First-principles data

| formula | symmetry | case | theory | surface energy γ [J/m^2] |
|---|---|---|---|---|
| alpha-elemental mercury (10-11) | R-3m | - | r2SCAN+rVV10 | 0.44 |
| Ga2AlN3 (100) | Cmc21 | - | r²SCAN | 1.99 |
| HgGa4As4Se | R3m | (0001) surface | r²SCAN | 0.59 |
| Ho5Tl2Ga (111) | I4/mcm | - | r²SCAN | 1.13 |
| Nb5N6 (10-12) | P63/mcm | - | r²SCAN | 1.98 |
| TiCoPt | Cmcm | (010) surface | r²SCAN | 2.13 |
| AgBi2F12 (10-1) | P-1 | - | r2SCAN+D4 | 0.24 |
| VNi2Ir (213) | I-4m2 | non-spin-polarized | r²SCAN | 2.82 |